Simulation summary

When Sr3ScIn4 (space group P4/mmm) is calculated with r2SCAN, the permittivity at 633 nm (ε1) is -6.1 and the permittivity at 633 nm (ε2) is 15.

When Ni2O3 (space group Ia-3) is calculated with r²SCAN+U, the mean Bader basin volume (Ni) is 7.9 Å³ and the mean Bader basin volume (O) is 10.5 Å³.